Computed values

[PET-OMAD-S (machine-learned potential)] laitakarite (Bi4Se3): E_f = -0.27 eV per atom
[AM05] RhIn2 (Fm-3m): E_f = -0.28 eV per atom
[rev-vdW-DF2] Sb4SeS2 (R-3m): E_f = -0.21 eV per atom
[r2SCAN] V3CoGaTe8 (R3m) (remark: doubtful: it includes the strain energy of another functional's geometry): E_f = -0.39 eV per atom
[r2SCAN] Ru6AlSi (P4/mmm): E_f = 0.03 eV per atom
[r²SCAN+SOC] ordered TaW0.8Mo0.2 (P4/mmm) (remark: doubtful: it includes the strain energy of another functional's geometry): E_f = -0.12 eV per atom
[r2SCAN] Cu7Fe (I4/mmm) (remark: doubtful: it includes the strain energy of another functional's geometry): E_f = 0.10 eV per atom
[PBEsol] LaCuAg3Si2 (Amm2): E_f = -0.34 eV per atom
[HSE06] Ag7Cu3 (C2/m): E_f = 0.04 eV per atom
[r²SCAN-L] PbGe3Te4 (Pm): E_f = -0.15 eV per atom
[RPA@r²SCAN] NbPt5Pd2 (I4/mmm): E_f = -0.41 eV per atom
[r2SCAN] TiNb5Al2 (P-4m2): E_f = -0.23 eV per atom